DFT results

Formula & Symmetry & Case & Theory & Remark & Result \\
\hline
gas-phase reaction Cu(C5H7O2)2 + NH$_2$ → Cu(CH$_3$C(O)CHC(CH$_2$)O)(C5H7O2) + NH$_3$ & - & acac: acetylacetonate & ωB97X-D3(BJ) & - & ΔS of reaction at 1 bar and 298 K 3.6 J/(mol K); zero-point energy correction to the reaction enthalpy 5.2 kJ/mol \\
RhAl & Pm-3m & I trapped at a vacancy of Rh & r2SCAN+rVV10 on rescaled r2SCAN geometries & not checked against measurements; the small cell strains the interstitial, raising its energy & log10 of the vacancy concentration per host atom required to trap 50% of the I at 100 °C -89.3; log10 of the vacancy concentration per host atom required to trap 50% of the I at 400 °C -49.4; log10 of the vacancy concentration per host atom required to trap 50% of the I at 800 °C -30.9 \\
amorphous In-Ga-Zn oxide (In:Ga:Zn = 1:1:4) & - & H on metal at an O vacancy holding one H (charge -1; with two electrons trapped on metals) & LAK on r2SCAN geometries & such values missed their lab check, which had only other elements; a learned potential made the glass; most sites may ionize in a larger cell; some sites include a lasting rearrangement of the glass; most sites are probably less stable than at charge +1 & magnitude of the ²H quadrupole coupling constant C_Q (e²qQ/h), mean of 9 sites bonded to 2 Zn 0.065 MHz; magnitude of the ²H quadrupole coupling constant C_Q (e²qQ/h), mean of 3 sites bonded to 3 Zn 0.047 MHz \\
amorphous In-Ga-Zn-O (In:Ga:Zn = 3:2:1) & - & In atom (bonded to 6 O; 2.74 Å from the defect) at interstitial H (charge +1; as a hydroxyl; nearest metals Ga at 2.5 Å, In at 2.6 Å, Ga at 2.6 Å, In at 2.7 Å and In at 2.8 Å) & LAK on r2SCAN geometries & such values missed their lab check, which had only other elements; a learned potential made the glass & indium-115 quadrupolar coupling C_Q 197 MHz \\